Relaxed structures from a DFT study of these cases:
- an O vacancy with added S near the interface of nitrided SiO2 on the polar faces of 4H-SiC
- an O vacancy near the interface of nitrided SiO2 on the polar faces of 4H-SiC

They can include metastable forms and reference structures, such as a clean host or a free molecule. Learned potentials proposed many of the starting structures, and made any amorphous part.

A periodic cell (C83H3N13O61SSi122, charge +3, net moment 1 μB), relaxed in r2SCAN:
283
Lattice="11.0972 0 0 -0.4268 11.089 0 -0.4669 -0.38 26.8402" pbc="T T T"
C 7.989 0.712 0.539
C 3.275 7.259 0.64
C 0.236 7.925 0.639
C 2.029 2.063 0.709
C 6.327 6.514 0.732
C 10.132 2.943 0.785
N 5.01 1.387 0.918
C 1.217 5.051 0.856
N 8.39 8.794 0.882
N 5.41 9.582 0.858
N 2.46 10.267 0.937
N 10.55 10.979 0.894
N 7.096 3.616 0.963
N 4.193 4.283 0.967
N 9.248 5.832 0.997
Si 7.114 10.029 1.232
Si 1.581 0.343 1.347
Si 9.727 1.148 1.292
Si 6.686 1.91 1.336
Si 3.757 2.588 1.347
Si 5.04 7.889 1.274
Si 2.006 8.596 1.324
Si 10.055 9.311 1.278
Si 0.764 3.327 1.413
Si 8.779 4.137 1.412
Si 5.839 4.772 1.425
Si 2.942 5.492 1.419
Si 8.059 7.09 1.392
Si 4.15 10.78 1.35
Si -0.155 6.236 1.451
C 1.584 0.387 3.243
C 9.69 1.141 3.203
C 6.714 1.867 3.233
C 4.991 7.782 3.179
C 2.005 8.501 3.207
C 10.137 9.241 3.195
C 7.134 10.037 3.171
C 4.148 10.746 3.241
C 3.717 2.599 3.251
C 0.749 3.34 3.285
C 8.835 4.096 3.286
C 5.857 4.836 3.293
C 2.885 5.569 3.285
C -0.116 6.295 3.302
C 7.978 7.065 3.267
Si 6.705 8.313 3.846
Si 8.84 10.501 3.829
Si 6.282 0.155 3.866
Si 3.291 0.883 3.883
Si 0.302 1.615 3.874
Si 8.41 2.364 3.876
Si 5.428 3.098 3.888
Si 2.455 3.834 3.903
Si 10.549 4.567 3.909
Si 7.559 5.334 3.908
Si 4.585 6.069 3.891
Si 1.595 6.791 3.892
Si 9.694 7.545 3.89
Si 3.718 9.026 3.856
Si 0.726 9.755 3.861
C 8.842 10.49 5.74
C 6.281 0.15 5.771
C 3.295 0.885 5.78
C 0.305 1.618 5.769
C 8.417 2.362 5.773
C 5.437 3.105 5.78
C 2.453 3.846 5.789
C 10.554 4.581 5.791
C 7.561 5.336 5.791
C 4.585 6.076 5.781
C 1.593 6.803 5.784
C 9.691 7.548 5.779
C 6.697 8.295 5.756
C 3.716 9.017 5.762
C 0.733 9.745 5.761
Si 1.589 0.382 6.388
Si 9.697 1.12 6.381
Si 6.714 1.871 6.405
Si 3.735 2.611 6.403
Si 0.743 3.345 6.397
Si 8.841 4.094 6.395
Si 5.858 4.834 6.41
Si 2.883 5.574 6.404
Si -0.12 6.313 6.397
Si 7.983 7.059 6.404
Si 5 7.794 6.406
Si 2.015 8.522 6.411
Si 10.123 9.267 6.398
Si 7.134 10.01 6.393
Si 4.149 10.741 6.403
C 1.585 0.383 8.273
C 9.691 1.123 8.264
C 6.708 1.883 8.298
C 3.735 2.623 8.285
C 0.738 3.356 8.281
C 8.83 4.11 8.272
C 5.85 4.842 8.3
C 2.88 5.582 8.285
C -0.13 6.33 8.275
C 7.981 7.067 8.298
C 4.993 7.797 8.3
C 2.008 8.531 8.311
C 10.122 9.28 8.295
C 7.128 10.015 8.29
C 4.141 10.748 8.303
Si -0.113 -0.088 8.933
Si 7.992 0.647 8.93
Si 5.005 1.382 8.938
Si 2.041 2.094 8.886
Si 10.1 2.853 8.862
Si 7.136 3.611 8.931
Si 4.151 4.345 8.945
Si 1.17 5.113 8.886
Si 9.274 5.827 8.923
Si 6.277 6.564 8.94
Si 0.297 8.039 8.947
Si 8.418 8.79 8.932
Si 5.425 9.51 8.941
Si 3.294 7.296 8.954
Si 2.435 10.251 8.952
C 2.046 2.091 10.748
C 10.082 2.862 10.713
C 1.163 5.136 10.748
C -0.113 -0.068 10.84
C 7.986 0.661 10.828
C 4.994 1.394 10.835
C 7.138 3.627 10.825
C 9.272 5.838 10.818
C 6.273 6.573 10.834
C 8.414 8.811 10.823
C 5.411 9.509 10.84
C 4.146 4.356 10.852
C 3.278 7.297 10.859
C 0.278 8.046 10.853
C 2.42 10.256 10.861
Si 0.727 3.369 11.156
Si 8.864 4.111 11.431
Si 7.986 7.085 11.438
Si 1.583 0.424 11.517
Si 9.701 1.178 11.452
Si 6.7 1.909 11.454
Si 3.701 2.633 11.472
Si 5.859 4.855 11.488
Si 2.839 5.572 11.499
Si -0.126 6.312 11.496
Si 4.979 7.781 11.505
Si 1.977 8.527 11.498
Si 10.113 9.312 11.485
Si 7.112 10.029 11.457
Si 4.133 10.756 11.47
C 0.736 3.348 12.879
C 6.688 1.915 13.329
C 8.91 4.106 13.326
C 7.997 7.097 13.294
C 7.104 10.036 13.333
C 9.72 1.199 13.364
C 3.685 2.641 13.373
C 5.904 4.86 13.396
C 2.823 5.533 13.43
C -0.126 6.285 13.443
C 4.965 7.749 13.422
C 1.965 8.514 13.375
C 10.111 9.342 13.386
C 4.133 10.741 13.352
C 1.587 0.442 13.496
Si 0.357 1.873 13.926
Si 8.412 2.431 13.935
Si 2.211 3.775 13.907
Si -0.37 4.427 13.914
Si 7.658 5.379 13.926
Si 6.252 0.187 13.954
Si 3.326 0.917 14.02
Si 5.417 3.163 14.014
Si 9.669 7.621 13.978
Si 6.693 8.295 13.983
Si 3.676 9.014 13.95
Si 8.791 10.572 13.955
Si 4.544 5.991 14.081
Si 1.563 6.77 14.105
Si 0.712 9.771 14.098
C 0.737 3.34 15.206
O 7.933 5.518 15.532
H 6.708 8.295 15.461
O 3.624 0.993 15.637
O 3.476 8.974 15.567
O 8.528 10.693 15.586
N 6.277 0.408 15.688
O 4.532 5.681 15.708
N 9.489 7.82 15.681
N 5.362 3.116 15.762
N 0.73 9.455 15.835
N 1.632 6.826 15.869
S 8.565 2.565 16.068
Si 7.867 0.574 16.337
Si 5.041 1.473 16.317
H 0.721 3.317 16.295
Si 2.132 8.466 16.333
Si 8.97 6.366 16.452
O 10.344 5.479 16.67
Si -0.632 8.809 16.728
Si 4.997 4.509 16.769
Si 0.601 6.27 17.182
O 6.123 5.182 17.718
O 0.025 7.7 17.725
O 8.206 6.796 17.775
O 7.759 0.417 17.887
O 4.904 1.513 17.924
O 3.908 3.918 17.85
O 2.595 8.443 17.852
O 9.747 9.709 17.859
O 1.147 5.641 18.587
Si 6.879 6.332 18.572
Si 3.996 2.579 18.789
O 5.958 7.642 18.803
O 0.29 0.626 18.88
O 2.523 1.969 19.019
Si 10.022 10.445 19.276
Si 2.451 8.826 19.41
O 2.103 10.405 19.436
Si 7.594 0.238 19.469
Si 1.731 0.718 19.63
O 5.971 10.255 19.656
O 7.458 5.733 19.944
Si 5.489 8.722 19.92
O 8.606 10.786 19.919
Si 0.679 6.334 20.026
O 10.146 6.166 20.127
O 1.392 7.802 20.093
O 3.895 8.655 20.094
O 7.446 1.695 20.151
O 4.657 2.802 20.233
O -0.335 9.754 20.579
Si 8.817 5.48 20.785
O 8.953 3.858 20.936
O 1.408 0.832 21.229
O 6.15 8.273 21.322
Si 7.943 2.662 21.373
O 1.22 5.601 21.374
Si 5.146 2.586 21.756
O 6.573 3.333 21.94
Si 0.215 10.617 21.86
O 5.424 1.033 22.162
O 8.578 6.161 22.229
O 7.543 10.355 22.205
O 8.668 1.762 22.513
Si 6.565 9.14 22.608
O 10.511 -0.069 22.805
O 4.006 3.102 22.766
O 1.278 9.858 22.826
Si 8.961 0.25 23.012
Si 1.323 5.753 22.969
O 5.278 9.781 23.34
O 2.371 6.905 23.421
Si 7.745 6.6 23.518
Si 5.266 0.226 23.555
O 1.85 4.361 23.567
O 7.333 8.148 23.587
O 6.423 5.672 23.68
O -0.064 6.123 23.715
O 3.708 0.221 23.908
Si 3.201 3.638 24.042
Si 2.036 10.338 24.176
O 8.613 -0.019 24.594
O 4.597 7.289 24.723
O 6.129 0.885 24.786
O 4.209 4.657 24.807
Si 5.309 5.83 24.819
O 8.666 6.498 24.833
Si 3.007 7.522 24.751
O 2.571 9.036 24.965
O 2.658 2.517 25.079
Si 10.161 6.023 25.06
O 1.501 0.101 25.153
O -0.051 2.133 25.197
O 8.274 2.37 25.338
Si 7.596 0.871 25.492
O 10.032 4.456 25.467
Si 1.427 1.635 25.665
Si 9.745 2.896 25.796
O 2.538 6.678 26.115
O -0.244 7.16 26.099
O 6.141 5.865 26.213
H 0.801 4.665 26.606

A periodic cell (C83H3N13O61SSi122, charge +4), relaxed in r2SCAN:
283
Lattice="11.0972 0 0 -0.4268 11.089 0 -0.4669 -0.38 26.8402" pbc="T T T"
C 7.987 0.716 0.536
C 3.268 7.251 0.622
C 0.248 7.913 0.623
C 2.026 2.066 0.707
C 6.319 6.513 0.724
C 10.129 2.946 0.781
N 5.008 1.39 0.916
C 1.214 5.048 0.851
N 8.393 8.797 0.886
N 5.41 9.588 0.857
N 2.461 10.275 0.936
N 10.549 10.982 0.897
N 7.093 3.619 0.96
N 4.189 4.282 0.965
N 9.244 5.835 0.995
Si 7.113 10.039 1.225
Si 1.581 0.352 1.344
Si 9.72 1.156 1.286
Si 6.684 1.912 1.331
Si 3.752 2.588 1.344
Si 5.04 7.902 1.275
Si 2.01 8.612 1.322
Si 10.053 9.322 1.277
Si 4.15 10.789 1.348
Si 0.761 3.325 1.409
Si 8.775 4.137 1.408
Si 5.832 4.77 1.424
Si 2.938 5.486 1.417
Si -0.157 6.228 1.447
Si 8.061 7.094 1.393
C 1.585 0.387 3.242
C 9.691 1.141 3.2
C 6.714 1.868 3.231
C 3.716 2.599 3.249
C 4.988 7.781 3.173
C 2.008 8.499 3.199
C 10.14 9.239 3.194
C 7.134 10.037 3.168
C 4.149 10.748 3.24
C 0.748 3.341 3.282
C 8.833 4.097 3.282
C 5.855 4.836 3.29
C 2.883 5.569 3.281
C -0.117 6.294 3.297
C 7.973 7.065 3.266
Si 6.705 8.316 3.848
Si 8.837 10.506 3.826
Si 6.281 0.159 3.866
Si 3.291 0.886 3.884
Si 0.301 1.619 3.873
Si 8.407 2.367 3.874
Si 5.425 3.098 3.887
Si 2.454 3.833 3.901
Si 10.548 4.565 3.906
Si 7.556 5.332 3.907
Si 4.582 6.068 3.89
Si 1.593 6.789 3.889
Si 9.695 7.542 3.889
Si 3.719 9.033 3.859
Si 0.727 9.761 3.861
C 8.842 10.488 5.738
C 6.281 0.15 5.77
C 3.295 0.885 5.78
C 0.306 1.617 5.768
C 8.418 2.361 5.771
C 5.436 3.105 5.779
C 2.453 3.845 5.787
C 10.553 4.58 5.788
C 7.56 5.334 5.789
C 4.583 6.076 5.778
C 1.592 6.803 5.781
C 9.689 7.547 5.777
C 6.695 8.294 5.755
C 3.715 9.017 5.761
C 0.734 9.743 5.76
Si 1.589 0.383 6.388
Si 9.697 1.121 6.379
Si 6.713 1.871 6.404
Si 3.734 2.612 6.402
Si 0.744 3.346 6.395
Si 8.841 4.094 6.393
Si 5.858 4.833 6.408
Si 2.882 5.572 6.402
Si -0.12 6.311 6.395
Si 7.981 7.056 6.403
Si 4.999 7.792 6.406
Si 2.015 8.52 6.411
Si 10.123 9.265 6.396
Si 7.132 10.009 6.392
Si 4.148 10.741 6.404
C 1.586 0.38 8.272
C 9.692 1.121 8.263
C 6.708 1.881 8.297
C 3.736 2.621 8.285
C 0.739 3.354 8.28
C 8.83 4.108 8.27
C 5.85 4.841 8.299
C 2.881 5.581 8.283
C -0.13 6.328 8.273
C 7.981 7.065 8.296
C 4.994 7.796 8.298
C 2.009 8.529 8.31
C 10.123 9.278 8.293
C 7.129 10.014 8.289
C 4.142 10.746 8.302
Si -0.113 -0.09 8.931
Si 7.992 0.645 8.928
Si 5.005 1.381 8.937
Si 2.041 2.093 8.885
Si 10.101 2.852 8.859
Si 7.137 3.609 8.93
Si 4.152 4.344 8.944
Si 1.171 5.112 8.884
Si 9.274 5.825 8.922
Si 6.278 6.562 8.938
Si 0.298 8.037 8.946
Si 8.418 8.788 8.931
Si 5.425 9.509 8.941
Si 3.295 7.294 8.953
Si 2.436 10.249 8.951
C 2.046 2.088 10.748
C 10.081 2.862 10.713
C 1.163 5.136 10.746
C -0.114 -0.068 10.84
C 7.985 0.661 10.828
C 4.993 1.393 10.834
C 7.138 3.627 10.823
C 9.272 5.838 10.817
C 6.273 6.573 10.833
C 8.414 8.81 10.821
C 5.41 9.508 10.839
C 4.146 4.355 10.851
C 3.279 7.296 10.857
C 0.278 8.045 10.852
C 2.42 10.256 10.86
Si 0.726 3.371 11.155
Si 8.863 4.112 11.432
Si 7.986 7.085 11.438
Si 1.581 0.424 11.52
Si 9.7 1.178 11.453
Si 6.698 1.91 11.454
Si 3.701 2.634 11.473
Si 5.858 4.856 11.489
Si 2.838 5.572 11.5
Si -0.128 6.312 11.497
Si 4.978 7.781 11.506
Si 1.976 8.526 11.498
Si 10.113 9.311 11.485
Si 7.111 10.029 11.458
Si 4.131 10.756 11.471
C 0.736 3.341 12.879
C 6.687 1.913 13.328
C 8.911 4.104 13.326
C 7.998 7.096 13.294
C 7.104 10.034 13.334
C 9.719 1.197 13.364
C 3.683 2.641 13.372
C 5.905 4.859 13.395
C 2.823 5.531 13.429
C -0.125 6.281 13.443
C 4.966 7.746 13.422
C 1.966 8.511 13.373
C 10.112 9.341 13.385
C 4.133 10.74 13.352
C 1.587 0.44 13.496
Si 0.355 1.871 13.931
Si 8.41 2.431 13.94
Si 2.209 3.776 13.912
Si -0.371 4.427 13.923
Si 7.659 5.38 13.929
Si 6.252 0.186 13.959
Si 3.325 0.916 14.026
Si 5.418 3.164 14.019
Si 9.668 7.622 13.983
Si 6.693 8.295 13.987
Si 3.675 9.014 13.954
Si 8.79 10.571 13.959
Si 4.544 5.991 14.086
Si 1.562 6.771 14.111
Si 0.711 9.769 14.104
C 0.733 3.338 15.208
O 7.934 5.518 15.532
H 6.707 8.294 15.465
O 3.625 0.996 15.639
O 3.475 8.975 15.568
O 8.53 10.692 15.587
N 6.279 0.407 15.689
O 4.531 5.678 15.709
N 9.487 7.821 15.682
N 5.367 3.116 15.764
N 0.73 9.451 15.836
N 1.634 6.825 15.869
S 8.561 2.566 16.068
Si 7.868 0.57 16.343
Si 5.043 1.472 16.324
H 0.72 3.316 16.297
Si 2.133 8.466 16.34
Si 8.97 6.364 16.456
O 10.347 5.477 16.662
Si -0.634 8.809 16.733
Si 4.999 4.51 16.777
Si 0.602 6.267 17.185
O 6.126 5.183 17.72
O 0.026 7.697 17.724
O 3.907 3.915 17.848
O 8.208 6.793 17.778
O 7.758 0.422 17.892
O 4.907 1.514 17.928
O 2.598 8.438 17.856
O 9.746 9.708 17.861
O 1.149 5.637 18.586
Si 6.881 6.332 18.579
Si 3.994 2.579 18.793
O 5.958 7.641 18.806
O 0.289 0.625 18.882
O 2.523 1.966 19.018
Si 10.021 10.444 19.281
Si 2.452 8.825 19.414
O 2.101 10.403 19.434
Si 7.593 0.238 19.476
Si 1.731 0.716 19.631
O 5.971 10.254 19.657
O 7.461 5.734 19.95
Si 5.489 8.721 19.923
O 8.605 10.784 19.922
Si 0.682 6.33 20.025
O 10.15 6.163 20.129
O 1.393 7.799 20.094
O 3.895 8.654 20.099
O 7.445 1.695 20.156
O 4.656 2.807 20.235
O -0.336 9.751 20.582
Si 8.821 5.479 20.788
O 8.955 3.859 20.942
O 1.411 0.828 21.231
O 6.149 8.273 21.326
Si 7.945 2.663 21.377
O 1.228 5.593 21.37
Si 5.148 2.587 21.756
O 6.574 3.333 21.944
Si 0.216 10.615 21.861
O 5.42 1.034 22.161
O 8.586 6.162 22.234
O 7.544 10.355 22.21
O 8.669 1.763 22.518
Si 6.562 9.142 22.61
O 10.513 -0.069 22.809
O 4.01 3.105 22.77
O 1.277 9.854 22.83
Si 8.965 0.25 23.012
Si 1.333 5.751 22.962
O 5.276 9.782 23.344
O 2.382 6.905 23.412
Si 7.75 6.606 23.518
Si 5.262 0.228 23.553
O 1.855 4.366 23.576
O 7.327 8.149 23.593
O 6.434 5.669 23.688
O -0.051 6.131 23.712
O 3.705 0.222 23.915
Si 3.205 3.637 24.044
Si 2.033 10.339 24.176
O 8.616 -0.015 24.597
O 4.599 7.287 24.735
Si 3.011 7.527 24.739
O 6.124 0.889 24.786
O 4.213 4.656 24.816
Si 5.312 5.828 24.814
O 8.675 6.512 24.837
Si 10.165 6.021 25.046
O 2.567 9.035 24.972
O 2.66 2.518 25.084
O 1.499 0.099 25.16
O -0.052 2.135 25.196
O 8.269 2.378 25.338
Si 7.593 0.877 25.482
O 10.034 4.461 25.467
Si 1.427 1.636 25.659
Si 9.743 2.899 25.789
O 2.536 6.676 26.113
O -0.235 7.171 26.095
O 6.142 5.875 26.217
H 0.798 4.658 26.601

A periodic cell (C83H3N13O61SSi122), relaxed in HSE06:
283
Lattice="11.0972 0 0 -0.4268 11.089 0 -0.4669 -0.38 26.8402" pbc="T T T"
C 7.994 0.706 0.561
C 2.038 2.065 0.729
C 3.295 7.294 0.699
C 0.212 7.947 0.683
C 10.137 2.94 0.817
C 6.342 6.522 0.76
N 5.013 1.384 0.944
C 1.223 5.063 0.883
N 8.379 8.793 0.904
N 5.412 9.572 0.887
N 10.551 10.975 0.915
N 7.103 3.614 0.988
N 4.201 4.29 0.992
N 9.255 5.828 1.022
N 2.457 10.255 0.96
Si 9.737 1.137 1.326
Si 5.032 7.86 1.298
Si 1.998 8.555 1.339
Si 10.052 9.292 1.305
Si 7.109 10.013 1.272
Si 1.584 0.329 1.376
Si 6.688 1.909 1.367
Si 3.767 2.595 1.38
Si 0.773 3.337 1.44
Si 8.783 4.141 1.445
Si 2.953 5.522 1.441
Si 8.053 7.082 1.413
Si 4.145 10.765 1.38
Si 5.849 4.784 1.451
Si -0.154 6.254 1.478
C 9.689 1.141 3.225
C 4.998 7.783 3.209
C 1.997 8.505 3.235
C 10.132 9.246 3.216
C 7.134 10.039 3.196
C 1.584 0.388 3.261
C 6.716 1.866 3.254
C 3.719 2.6 3.272
C 0.752 3.342 3.304
C 8.837 4.096 3.309
C 5.862 4.838 3.313
C 2.889 5.574 3.305
C -0.115 6.297 3.327
C 7.983 7.066 3.286
C 4.147 10.743 3.263
Si 6.282 0.15 3.886
Si 3.292 0.879 3.9
Si 0.305 1.614 3.893
Si 8.413 2.362 3.897
Si 5.432 3.099 3.906
Si 2.459 3.839 3.921
Si 10.553 4.57 3.928
Si 7.562 5.338 3.927
Si 4.589 6.073 3.913
Si 1.596 6.797 3.913
Si 9.694 7.548 3.909
Si 6.703 8.308 3.866
Si 3.714 9.015 3.87
Si 0.727 9.747 3.878
Si 8.843 10.495 3.852
C 6.28 0.152 5.784
C 3.294 0.887 5.791
C 0.304 1.62 5.781
C 8.416 2.364 5.786
C 5.437 3.107 5.792
C 2.452 3.848 5.801
C 10.553 4.582 5.804
C 7.561 5.338 5.805
C 4.585 6.077 5.796
C 1.592 6.805 5.799
C 9.691 7.551 5.793
C 6.698 8.297 5.771
C 3.714 9.018 5.775
C 0.731 9.749 5.773
C 8.84 10.493 5.755
Si 1.585 0.383 6.396
Si 9.693 1.123 6.391
Si 6.711 1.874 6.415
Si 3.732 2.614 6.411
Si 0.74 3.349 6.407
Si 8.837 4.098 6.404
Si 5.856 4.838 6.419
Si 2.88 5.578 6.413
Si -0.124 6.319 6.405
Si 7.982 7.065 6.414
Si 4.998 7.799 6.415
Si 2.012 8.527 6.42
Si 10.121 9.272 6.408
Si 7.132 10.013 6.404
Si 4.145 10.743 6.411
C 1.586 0.382 8.275
C 9.692 1.122 8.268
C 6.709 1.881 8.302
C 3.737 2.621 8.287
C 0.739 3.355 8.286
C 8.83 4.108 8.274
C 5.85 4.84 8.306
C 2.881 5.581 8.29
C -0.129 6.329 8.279
C 7.982 7.065 8.304
C 4.995 7.796 8.304
C 2.009 8.53 8.315
C 10.122 9.28 8.3
C 7.129 10.015 8.296
C 4.142 10.746 8.307
Si -0.115 -0.085 8.929
Si 7.989 0.65 8.928
Si 5.002 1.386 8.935
Si 2.038 2.096 8.879
Si 10.095 2.856 8.857
Si 7.133 3.613 8.928
Si 4.147 4.346 8.942
Si 1.167 5.116 8.881
Si 9.271 5.828 8.919
Si 6.274 6.566 8.936
Si 3.29 7.299 8.95
Si 0.295 8.042 8.943
Si 8.415 8.793 8.929
Si 5.422 9.514 8.938
Si 2.432 10.255 8.948
C 2.048 2.088 10.738
C 10.086 2.858 10.705
C 1.166 5.132 10.74
C -0.11 -0.071 10.834
C 7.99 0.659 10.824
C 4.999 1.39 10.831
C 7.14 3.623 10.821
C 4.148 4.351 10.848
C 9.275 5.833 10.813
C 6.275 6.568 10.831
C 0.281 8.043 10.849
C 8.416 8.806 10.819
C 5.413 9.505 10.835
C 3.28 7.293 10.854
C 2.423 10.253 10.857
Si 0.735 3.357 11.13
Si 9.708 1.17 11.433
Si 6.707 1.901 11.438
Si 8.87 4.099 11.412
Si 7.992 7.076 11.418
Si 7.118 10.023 11.436
Si 1.589 0.419 11.495
Si 3.706 2.623 11.451
Si 5.865 4.846 11.47
Si 2.845 5.565 11.481
Si -0.119 6.304 11.476
Si 4.985 7.774 11.485
Si 1.985 8.52 11.478
Si 10.119 9.305 11.464
Si 4.14 10.748 11.451
C 0.737 3.353 12.852
C 9.723 1.198 13.342
C 6.693 1.916 13.317
C 8.912 4.103 13.311
C 7.999 7.094 13.278
C 7.104 10.036 13.315
C 4.136 10.736 13.338
C 3.687 2.635 13.355
C 5.904 4.856 13.384
C 2.824 5.528 13.415
C -0.127 6.284 13.428
C 4.965 7.744 13.408
C 1.966 8.512 13.363
C 10.11 9.34 13.371
C 1.588 0.443 13.48
Si 6.257 0.187 13.925
Si 0.36 1.871 13.888
Si 8.421 2.421 13.914
Si 2.214 3.763 13.868
Si -0.367 4.417 13.872
Si 7.664 5.37 13.897
Si 9.675 7.612 13.945
Si 6.697 8.292 13.949
Si 3.681 9.008 13.922
Si 8.793 10.572 13.926
Si 3.33 0.911 13.987
Si 5.415 3.153 13.983
Si 4.548 5.982 14.05
Si 1.566 6.76 14.072
Si 0.715 9.769 14.06
C 0.746 3.338 15.164
H 6.717 8.292 15.429
O 7.942 5.519 15.508
O 3.477 8.959 15.545
O 3.626 0.98 15.611
O 8.519 10.683 15.558
N 6.28 0.415 15.663
N 5.335 3.116 15.739
O 4.532 5.68 15.689
N 9.5 7.814 15.659
N 0.731 9.453 15.807
N 1.624 6.82 15.851
S 8.596 2.559 16.04
Si 7.878 0.604 16.287
Si 5.04 1.476 16.273
H 0.724 3.311 16.251
Si 2.123 8.461 16.286
Si 8.973 6.365 16.419
Si 4.992 4.499 16.729
O 10.339 5.479 16.678
Si -0.623 8.804 16.691
Si 0.596 6.277 17.159
O 6.112 5.181 17.693
O 8.198 6.796 17.741
O 0.025 7.704 17.707
O 7.766 0.413 17.843
O 2.576 8.461 17.816
O 9.78 9.709 17.84
O 4.894 1.509 17.889
O 3.922 3.923 17.851
Si 6.878 6.323 18.533
O 1.137 5.654 18.58
Si 3.997 2.569 18.755
O 5.961 7.631 18.796
O 0.281 0.642 18.87
O 2.517 1.969 18.986
Si 10.025 10.449 19.252
Si 7.597 0.23 19.41
Si 2.44 8.833 19.367
O 2.089 10.411 19.423
Si 1.725 0.726 19.605
O 5.976 10.249 19.612
O 7.462 5.723 19.905
Si 5.484 8.725 19.888
O 8.599 10.768 19.879
Si 0.669 6.348 20.012
O 3.889 8.665 20.043
O 7.447 1.675 20.117
O 10.137 6.162 20.121
O 1.385 7.816 20.066
O 4.634 2.753 20.22
O -0.336 9.787 20.575
Si 8.807 5.464 20.759
O 8.941 3.839 20.893
O 1.409 0.858 21.203
Si 7.928 2.648 21.335
O 6.121 8.299 21.304
O 1.197 5.647 21.381
Si 5.135 2.573 21.741
O 6.559 3.331 21.883
Si 0.215 10.655 21.851
O 5.444 1.038 22.18
O 8.55 6.115 22.208
O 7.577 10.332 22.191
O 8.635 1.758 22.489
Si 6.578 9.135 22.594
O 10.508 -0.021 22.786
O 4.004 3.095 22.753
O 1.274 9.906 22.821
Si 8.953 0.257 23.008
Si 1.3 5.764 22.985
O 5.32 9.797 23.347
O 1.854 4.355 23.513
Si 7.736 6.562 23.509
O 2.333 6.911 23.453
O 7.347 8.117 23.537
Si 5.288 0.231 23.575
O 6.406 5.658 23.686
O -0.086 6.091 23.739
O 3.727 0.219 23.901
Si 3.194 3.643 24.027
Si 2.046 10.35 24.179
O 8.6 -0.019 24.58
O 4.587 7.29 24.658
O 6.143 0.886 24.805
O 4.2 4.659 24.779
Si 5.293 5.841 24.831
O 8.653 6.465 24.812
Si 2.996 7.51 24.788
O 2.58 9.043 24.936
O 2.645 2.529 25.063
Si 10.149 6.024 25.107
O 1.521 0.121 25.151
O -0.044 2.137 25.227
O 8.296 2.35 25.357
Si 7.609 0.861 25.526
O 10.022 4.449 25.491
Si 1.435 1.645 25.694
Si 9.753 2.895 25.84
O 2.558 6.707 26.135
O -0.289 7.134 26.13
O 6.102 5.873 26.221
H 0.8 4.686 26.635
